Q: What does r²SCAN give for AgCuF₆ (R3̄, rhombohedral) (remark: doubtful)?
A: The directional harmonic mean hole mass ⟨1/m_h*⟩⁻¹ is 1.361 m0.